rVV10 predicts that Cu2SiO3 (Cmc21, no. 36) ((100)-plane biaxial strain: -1.6%) has a lattice parameter a of 9.576 angstrom, a lattice constant b of 6.297 angstrom, a c-axis length of 5.235 angstrom, a mass per unit volume of 4.275 g/cm³, a mean nearest-neighbor separation of 1.720 angstrom and a shortest Cu–neighbor distance in the first coordination shell of 1.882 angstrom. optPBE-vdW gives Pb3SnS2Se2 (Cmmm) (at 4 GPa) a lowest q = 0 optical phonon frequency ν_opt (minus sign if imaginary) of -31.70 cm-1. PBEsol gives Ta2Mo (P-3m1) a lowest q = 0 optical phonon frequency ν_opt (minus sign if imaginary) of 123.0 cm-1, a basal-plane resistivity due to electron-phonon scattering at 300 K of 12.44 μΩ cm, a c-axis electron-phonon resistivity at 300 K of 13.81 μΩ cm, an electron-phonon interaction constant lambda of 0.599 and a 300 K electron mean free path of 5.587 nm. optPBE-vdW predicts that BaNi2P2 (I4/mmm) (at 4.5 GPa) has a lowest q = 0 optical phonon frequency ν_opt (minus sign if imaginary) of 106.2 cm-1.